Calculated properties

WTi₂P₂ (P4/mbm) | DFT-HSE06 | bulk elastic modulus: 202 GPa